r2SCAN on r2SCAN+rVV10 geometries run on α-cristobalite SiO₂(101) slab with single (Q3) silanols at a coverage of 4.9 nm⁻², N atom (in C6H6N; bonded to H and C, and to Si of the surface) of the adsorbed product of the step OH* + aniline → NHPh* + H2O, surface coverage 0.61 nm⁻² (remark: the product may have lower forms) finished: ground-state Bader charge of N = -1.64 e, Bader charge of N with the core hole (hole charge included) = -1.41 e, core-hole-induced increase in the adsorbate's Bader electron count (overestimates CT) = 0.17
ωB97M-V//ωB97X-D3(BJ) run on gaseous PtMe3, name: trimethylplatinum finished: contribution of platinum 5d atomic orbitals to the molecular orbital holding the excess electron in the relaxed anion = 55 %, contribution of carbon 2p atomic orbitals to the molecular orbital holding the excess electron in the relaxed anion = 27 %, contribution of platinum 6s atomic orbitals to the molecular orbital holding the excess electron in the relaxed anion = 12 %, RMS orbital radius of the additional electron in the relaxed negative ion = 1.6 Å
r2SCAN meta-GGA run on amorphous phase of In-Ga-Zn-O with 10:1:1 cation stoichiometry, O atom (bonded to 3 In; to 4 In without the defect; 2.26 Å from the defect) at an O vacancy (charge +2; the missing O was bonded to 4 In; nearest metals In at 2.2 Å, In at 2.5 Å, In at 2.6 Å, In at 2.6 Å and In at 3.7 Å) (remark: not checked against measurements; a learned potential made the glass; without the cell's charged background, about 0.2 eV higher per unit of positive charge; with the core hole its sign may differ) finished: ΔEB(O 1s, initial state) with respect to the pristine-film O average = -0.43 eV, initial-state O 1s core-level binding energy shift relative to the same atom in the defect-free structure = 0.03 eV
RPBE//r2SCAN+rVV10 run on bare Cu(111), reaction CoCp2 → CoC5H5* + C5H5* (CoCp2 = bis(cyclopentadienyl)cobalt), 0.88 nm² cell (remark: not checked against measurements) finished: E(adsorbed products) − E(separated reactants), with the surface annealed = 0.78 eV
DFT (PBEsol) run on lanthanum-doped wurtzite Al₀.₇₅Sc₀.₂₅N (8.33% of cation sites), zero stress, single Al₃₂Sc₁₂La₄N₄₈ SQS, monodomain state (remark: not checked against measurements) finished: e33 = 2.44 C/m2, e31 = -0.67 C/m2, e15 = -0.44 C/m2, piezoelectric modulus e31,f of a laterally clamped film = -2.02 C/m2
CCSD(T)//ωB97X-D3(BJ) run on Br-atom loss on electron ionization of gaseous CBr₂I₂ (products: CBrI₂⁺ + Br + 2 e⁻) finished: thermochemical threshold at 0 K = 9.75 eV
LAK on r2SCAN geometries run on amorphous phase of In-Ga-Zn-O with 3:1:2 cation stoichiometry, 96 O atoms, pristine, quenched model 2 (remark: such values missed their lab check; a learned potential made the glass) finished: mean absolute C_Q(¹⁷O) (all sites) = 3.02 MHz, mean absolute value of C_Q (e²qQ/h) for ¹⁷O at the 32 sites bound to 3 metal centres = 4.20 MHz, mean absolute value of C_Q (e²qQ/h) for ¹⁷O at the 64 sites bound to 4 metal centres = 2.43 MHz
r2SCAN-D4//ωB97X-D3(BJ) run on electron-impact ion-pair formation from gas-phase MnOF₂ giving MnF₂⁺ and O⁻ (remark: not checked against measurements) finished: thermochemical threshold at 0 K = 12.71 eV
transition-state theory on HSE06-D3(BJ)//r2SCAN+rVV10 run on amorphous InGaZnO₄ with 6.9 OH/nm², reaction O-SnBr3* + H2O → O-SnBr2(OH)* + HBr (co-reactant's ligand exchange; following O-H* + SnBr4 → O-SnBr3* + HBr; the grafted Sn is bonded to two O of the surface), 1.16 nm² supercell (remark: r2SCAN+rVV10 missed its lab check on barriers; a lower path may exist; one patch of a glass that a learned potential made; the barrier may be largely the molecule's release from another site; the products lie above the transition state; the saddle may be that of another motion) finished: log10 of the gas-surface reaction rate in s⁻¹ per free site at a reactant gas pressure of 1 Torr and 200 °C = -5.4, log10 of the gas-surface reaction rate in s⁻¹ per free site at a reactant gas pressure of 1 Torr and 300 °C = -3.9, log10 of the gas-surface reaction rate in s⁻¹ per free site at a reactant gas pressure of 1 Torr and 400 °C = -2.8, base-10 logarithm of the rate constant (s⁻¹) at 100 °C, with the adsorbed state as the initial state = -8.3, base-10 logarithm of the rate constant (s⁻¹) at 200 °C, with the adsorbed state as the initial state = -3.5, base-10 logarithm of the rate constant (s⁻¹) at 300 °C, with the adsorbed state as the initial state = -0.4
DFT (PBEsol) run on anatase-type TiO₂ with Ti-site co-doping by 1 Al and 1 V per 16 formula units, lowest-energy config. found, stress = 0, SG P1, ideal anatase axes, a ≤ b, single domain, const. strain, T = 0 K (remark: the same calculation in r2SCAN+rVV10 missed its lab check; the cell is polar, so this may be a frozen ferroelectric's response) finished: smallest principal static dielectric constant εs,min = 29.5, second-largest principal static dielectric constant = 51.6, highest principal value of the static permittivity tensor = 56.6
r2SCAN meta-GGA run on asymmetrical tilt grain boundary Σ3 (552)/(112), rotation axis [11̄0], in fcc Ir (remark: this method missed its lab check) finished: grain boundary energy = 0.777 J/m2, interfacial excess volume per unit area = 0.15 Å
PBE0-D3(BJ)/SMD//B3LYP-D4 run on oxidative attack of aqueous H₂O₂ on the Si–Ge bond of the Si(OSiH₃)₃-GeH₃ cluster used to model SiGe below its native oxide, 3 further explicit waters, etchant at 1 mol/L, a second alternative to the lowest path found, one-step oxidation (remark: this method missed its lab check; ωB97M-V's barriers for Ge and SiGe are far above those from measured etch rates) finished: activation free energy at 25 °C (largest rise from the reactants or any earlier minimum) = 100.6 kJ mol⁻¹